Simulation summary

1. columbite-type ZnV2O6(110) slab, terminated by O over O and V: r2SCAN meta-GGA outward relaxation of surface O atoms relative to the slab center 0.06 Å
2. Li2Ca(110) slab (Fd-3m), terminated by a half-occupied layer of Li over LiCa: r2SCAN meta-GGA outward relaxation of surface Li atoms relative to the slab center -0.06 Å